Computed values

Q: What does r²SCAN+SOC give for a (001)-oriented surface of MnP-type RhSb (film thickness 15.8 Å)?
A: The electron work function is 4.67 eV.

Q: What does r²SCAN+SOC give for yttrium tungsten nitride (YWN3) (#12)?
A: The theoretical E_gap is 0.87 eV.

Q: What does DFT (LDA) give for a (001)-oriented surface of bismuth indate (BiInO3) (#62) (film thickness 8.4 Å)?
A: The CBM depth below vacuum is 3.24 eV.

Task: estimate the DFT-PBEsol result for the (100) surface of BaDy2NiO5 (Immm) (3.7 Å film).
Answer: magnetic moment 1.33 μB per atom

Task: estimate the r²SCAN+SOC result for a neutral Mo vacancy (site 3 of 4) in TaMo7 (P4/mmm) (32-atom cell).
Answer: DOS near E_F (about ±0.4 eV) 0.593 states/eV per atom

Task: estimate the DFT-r2SCAN result for Y3NiIn5 (P31m).
Answer: DOS near E_F (about ±0.4 eV) 0.354 states/eV per atom

Task: estimate the DFT-HSE06 result for a (010)-oriented surface of iron(II) tantalate (FeTa2O6) (#12) (film thickness 3.8 Å).
Answer: theoretical E_gap 2.41 eV

Task: estimate the DFT-PBEsol result for Na substituting for Si in Zn2SiO4 (I-42d) (1 in 6).
Answer: substitution energy E_sub 10.99 eV

Q: What does DFT-PBEsol give for Nb_Ti (site 2 of 3) in Mg-Ti-Ni compound MgTi5Ni6 (#12) (1-in-10 replacement)?
A: The substitution energy E_sub is 0.49 eV.

Task: estimate the DFT (LDA) result for Sn_Sb in a sheet of AgSbGa2S5 (1-in-4 replacement) (remark: doubtful).
Answer: total spin moment m_s of the cell 0.333 μ_B and highest spin moment of any atom 0.035 μ_B

Q: What does vdW-DF-cx give for V_O^{0} (site 2 of 4) in indium copper gallium oxide (InCu3Ga4O8) (#25) (32-atom supercell) (remark: doubtful)?
A: The total spin moment m_s of the cell is 0.001 μ_B.

Q: What does DFT-HSE06 give for a (100)-oriented surface of In4GaP4As (#44) (film thickness 8.2 Å)?
A: The mean nearest-neighbor separation is 2.488 Å, the geometric slab thickness excluding atomic radii is 6.977 Å and the closest atom–atom distance is 2.342 Å.

Q: What does HSEsol give for a (11-20)-oriented surface of magnesium beryllium phosphide (MgBe2P2) (#164) (film thickness 12.7 Å)?
A: The theoretical E_gap is 1.37 eV.

Task: estimate the DFT-r2SCAN result for a (101)-oriented surface of V-Ru compound V8Ru (#139) (film thickness 5.6 Å).
Answer: mean nearest-neighbor separation 2.415 Å, geometric slab thickness excluding atomic radii 4.391 Å and closest atom–atom distance 2.392 Å

Task: estimate the DFT-r2SCAN result for a neutral Nb vacancy (site 1 of 2) in Ta2Nb4C3N3 (P-3m1) (48-atom cell).
Answer: DOS near E_F (about ±0.4 eV) 0.288 states/eV per atom

Q: What does PET-MAD-S 1.6 (machine-learned potential) give for barium calcium fluoride (Ba2CaF6) (#71)?
A: The bulk modulus B is 67 GPa.